formula & symmetry & system & functional & remark & result \\
\hline
SnGe2Si7 & Cm & neutral Si vacancy (site 7 of 7), 30-atom cell & PBE & - & calculated E$_{gap}$ (HOMO-LUMO) 0.000 eV \\
Ba$_2$PbTiO$_6$ & Cm & V$_{Ba}^{0}$, 30-atom host supercell & RPBE & - & calculated E$_{gap}$ (HOMO-LUMO) 0.000 eV \\
ordered Si$_{0.5}$Ge$_{0.5}$ & I2$_1$2$_1$2$_1$ & In$_{Si}$ (site 2 of 2), sublattice concentration 1/16 & PBEsol & - & calculated E$_{gap}$ (HOMO-LUMO) 0.000 eV \\
zinc blende Si$_{0.5}$Sn$_{0.5}$ & - & V$_{Sn}^{0}$, 32-atom host supercell & PBEsol & doubtful: the moment doesn't fit the electron count, so bands are partly filled on this k-mesh & calculated E$_{gap}$ (HOMO-LUMO) 0.000 eV \\
MoSSe & P3m1 & As$_{Se}$ (site 2 of 4), sublattice concentration 1/12 & optB88-vdW & - & calculated E$_{gap}$ (HOMO-LUMO) 0.000 eV \\
ordered GaAs$_{0.5}$Sb$_{0.5}$ & Pmm2 & Sn$_{As}$ (site 3 of 3), Sn doping level: 16.7% & PBEsol & - & calculated E$_{gap}$ (HOMO-LUMO) 0.000 eV \\
In$_5$P$_2$AsSb$_2$ & Cm & V$_{In}^{0}$ (next to 1 As and 3 Sb), 30-atom host supercell & PBEsol & doubtful: the moment doesn't fit the electron count, so bands are partly filled on this k-mesh & calculated E$_{gap}$ (HOMO-LUMO) 0.000 eV \\
ordered Ge$_{0.9375}$Si$_{0.0625}$ & P3m1 & V$_{Ge}^{0}$ (site 10 of 15), 48-atom host supercell & HSE06 & doubtful: the moment doesn't fit the electron count, so bands are partly filled on this k-mesh & calculated E$_{gap}$ (HOMO-LUMO) 0.000 eV; total spin moment per cell 1 Bohr magnetons; maximum local spin moment 0.134 Bohr magnetons \\
GeSb$_2$SeTe$_3$ & R3m & at a (0001) biaxial strain of -1.5%, indices referred to the ordered structure's axes & r2SCAN+rVV10 & - & calculated E$_{gap}$ (HOMO-LUMO) 0.115 eV \\
CuAu-I Al$_{0.5}$In$_{0.5}$As & - & Al$_{i}^{0}$, biaxially strained by +2.4% in the (001) plane (ordered-cell indices), supercell of 32 atoms & PBEsol & - & calculated E$_{gap}$ (HOMO-LUMO) 0.000 eV \\
chalcopyrite AgInSe$_2$ & - & Sn$_{In}$, sublattice concentration 1/8 & LDA & - & calculated E$_{gap}$ (HOMO-LUMO) 0.000 eV \\
TlGaPAs & R3m & - & r²SCAN & - & calculated E$_{gap}$ (HOMO-LUMO) 0.000 eV \\
PbSnSe$_2$ & P1 & - & HSE06 & doubtful: the step to a band edge, which was taken from another method's bands, may not hold here & calculated E$_{gap}$ (HOMO-LUMO) 0.000 eV \\
Mg3SbBi & P3m1 & neutral Bi interstitial, under -0.8% of biaxial strain in the (0001) plane, 45-atom cell & PBEsol & - & calculated E$_{gap}$ (HOMO-LUMO) 0.000 eV \\
In$_2$GaAl$_2$As$_5$ & Cm & Al$_{As}^{0}$ (next to 4 In), 30-atom host supercell & PBE+D3(BJ) & - & calculated E$_{gap}$ (HOMO-LUMO) 0.000 eV \\
Ge5SiN8 & Pm & Bi substituting for Ge (site 2 of 5), 1 in 10 & PBE & - & calculated E$_{gap}$ (HOMO-LUMO) 0.000 eV \\
ordered Hg$_{0.5}$Zn$_{0.5}$Se & R3m & Ga$_{Hg}$, biaxially strained by -1% in the (0001) plane ({111} in cubic notation), 25% replaced by gallium & PBE+D3 & - & calculated E$_{gap}$ (HOMO-LUMO) 0.000 eV \\
ordered W$_{0.5}$Mo$_{0.5}$S$_2$ & P$\bar{6}$m2 & Sb$_{Mo}$, biaxial ε$_∥$ = +2% on (0001), doping level 1/4 & HSE06 & - & calculated E$_{gap}$ (HOMO-LUMO) 0.000 eV \\
WMoS2Te2 & P3m1 & neutral Mo-on-W antisite (next to 6 Te), 36-atom cell & rSCAN & - & calculated E$_{gap}$ (HOMO-LUMO) 0.000 eV \\
ordered Hf$_{0.5}$Zr$_{0.5}$O$_2$ & P$\bar{4}$m2 & F$_{O}$ (next to 2 Zr), F doping level: 25% & WC & - & calculated E$_{gap}$ (HOMO-LUMO) 0.000 eV \\
Ga$_5$AlAs$_6$ & P2 & Ge$_{Ga}$ (site 2 of 3), sublattice concentration 1/10 & PBEsol & - & calculated E$_{gap}$ (HOMO-LUMO) 0.000 eV \\
Mo$_2$SSe$_2$Te & P3m1 & Sb$_{Te}$ (site 2 of 2), sublattice concentration 1/6 & PBE+D3(BJ) & - & calculated E$_{gap}$ (HOMO-LUMO) 0.000 eV \\
MoCrS$_2$Se$_2$ & P3m1 & - & PBE+D3(BJ) & - & calculated E$_{gap}$ (HOMO-LUMO) 0.000 eV \\
PdSeS & P2$_1$/c & V$_{Pd}^{0}$ (site 1 of 2), 24-atom host supercell & rev-vdW-DF2 & - & calculated E$_{gap}$ (HOMO-LUMO) 0.000 eV \\